La5 Li3 O12 Sr3 (No. 6) / HSE06 / high-frequency dielectric constant 3.90 / frequency of the lowest-lying optic mode at the zone centre 38 1/cm / max. Gamma-point phonon frequency (incl. LO/TO splitting) 614 1/cm
C1 Cs1 N3 (No. 2) / HSE06 / high-frequency dielectric constant 2.24 / frequency of the lowest-lying optic mode at the zone centre 27 1/cm / max. Gamma-point phonon frequency (incl. LO/TO splitting) 2244 1/cm
RbBaTiTaO6 (Cmc21) / r²SCAN / high-frequency dielectric constant 4.70 / frequency of the lowest-lying optic mode at the zone centre 25 1/cm / max. Gamma-point phonon frequency (incl. LO/TO splitting) 847 1/cm / mean wavenumber of the polar vibrational modes 90 1/cm
Ba1 Ge1 O4 Zn1 (No. 173) / r²SCAN / high-frequency dielectric constant 3.25
Be1 S5 Zn4 (No. 119) / HSE06 / high-frequency dielectric constant 5.10 / frequency of the lowest-lying optic mode at the zone centre 73 1/cm / max. Gamma-point phonon frequency (incl. LO/TO splitting) 583 1/cm
AcZrNbO6 (P-31c) / r²SCAN / high-frequency dielectric constant 4.18 / frequency of the lowest-lying optic mode at the zone centre 73 1/cm / max. Gamma-point phonon frequency (incl. LO/TO splitting) 717 1/cm
Al2 O3 (No. 8) / HSE06 / high-frequency dielectric constant 2.81 / frequency of the lowest-lying optic mode at the zone centre 48 1/cm / max. Gamma-point phonon frequency (incl. LO/TO splitting) 998 1/cm [experiment: Al2 O3 (phase not stated): electronic permittivity 3.1]
ZnGa2SnN4 (Pc) / r²SCANh / high-frequency dielectric constant 5.72 / frequency of the lowest-lying optic mode at the zone centre 113 1/cm / max. Gamma-point phonon frequency (incl. LO/TO splitting) 729 1/cm
Co1 Nb2 O8 Ti1 (No. 5) / HSE06, on the structure from r²SCAN+U / high-frequency dielectric constant 5.46
Al1 Ga1 O5 Ti1 (No. 38) / r²SCAN / high-frequency dielectric constant 4.12 / frequency of the lowest-lying optic mode at the zone centre 125 1/cm / max. Gamma-point phonon frequency (incl. LO/TO splitting) 912 1/cm / frequency of the softest polar mode 125 1/cm / static birefringence 2.63
Ba12 Hf6 O36 Ti1 Zr5 (No. 12) / r²SCAN / high-frequency dielectric constant 4.51 / wavenumber of the softest optical phonon 75 1/cm / max. Gamma-point phonon frequency (incl. LO/TO splitting) 803 1/cm
TiSnF6 (P1) / r²SCAN / high-frequency dielectric constant 2.92 / frequency of the lowest-lying optic mode at the zone centre 36 1/cm / max. Gamma-point phonon frequency (incl. LO/TO splitting) 721 1/cm / mean wavenumber of the polar vibrational modes 67 1/cm